With r2SCAN+rVV10, we obtain for an O atom (in CH5O3Si; bonded to H and O; accepting an H bond from O, donating an H bond to O) of the adsorbed product of the step O-SiH2Me* + O3 → O-SiHMe(OOOH)* (earlier: SiH3Me binds at O-H and loses H as H2) on hydroxylated α-cristobalite SiO₂(101) (single silanols, 4.9 OH/nm²) (surface coverage 0.61 nm⁻²) (remark: the product may have lower forms) an O–H bond length of 0.98 Å, a d(O–O) of 1.42 Å, a H···A contact length of the accepted hydrogen bond (D = O) of 1.87 Å, a H···acceptor distance of the hydrogen bond donated to O of 1.85 Å and a z − z(top heavy atom of the adsorbate-free surface) of 1.4 Å.